Simulation summary

[r2SCAN+rVV10] ZrTaV2Se6 (space group R3): V/N = 21.1 A^3/atom
[r²SCAN] Mg4HfN4 (space group R-3m): V/N = 11.3 A^3/atom
[r2SCAN+rVV10] Zr2WO7 (space group P21/c): crystallographic density Dx = 6.63 g/cm^3, signed distance to the hull of all other phases (positive above) = 13 meV/atom, E_coh = 7.23 eV per atom
[PBEsol] D88 Mn₅Ge₃, (10-12) facet: vacuum work function = 4.57 eV
[r²SCAN] Li₂MnN₂ (space group P4₂/nmc, tetragonal), (112) facet: vacuum work function = 2.82 eV
[r2SCAN+U] Li₃MnAl₃O₇ (space group P2₁, monoclinic): E_form = -2.86 eV per atom
[r2SCAN+rVV10] Ag₂ScSbO₅ (space group I4/mmm, tetragonal): net magnetization = 0.00 μB per atom
[r²SCAN] Ti7Ge (space group Cm): maximum on-site magnetic moment = 0.67 μ_B, spontaneous magnetization = 0.01 T, modulus of the electron spin polarization P(EF) = 0.00 %
[r²SCAN] FeGa (space group P4/mmm, tetragonal), (110) facet: E_surf = 1.11 J m⁻²
[r²SCAN] Ni₂RhIn (space group F-43m, cubic), (110) facet: vacuum work function = 4.54 eV
[r²SCAN] Rb₂SiP₂ (space group Ibam, orthorhombic), (100) facet: E_surf = 0.24 J m⁻²
[r2SCAN+rVV10] CsScO2 (space group I-42d): net magnetization = 0.00 μB per atom